Calculated properties

amorphous InGaZnO4 with a low mass density of 4.75 g cm⁻³, O atom (bonded to 2 In and 2 Zn; 2.95 Å from the defect) at an O vacancy holding one H (charge -1; as H on metal; the missing O was bonded to 3 In; nearest metals In at 2.0 Å, In at 2.2 Å, In at 2.3 Å, Ga at 3.2 Å and Zn at 3.6 Å)
functional: LAK on r²SCAN geometries
remark: such values missed their lab check; a learned potential made the glass; it may ionize in a larger cell; metals trap two of the electrons, and in HSE06 such forms are almost never as stable as charge +1; the sign means little, as η is near 1
nuclear quadrupole coupling constant C_Q of ¹⁷O: -2.09 MHz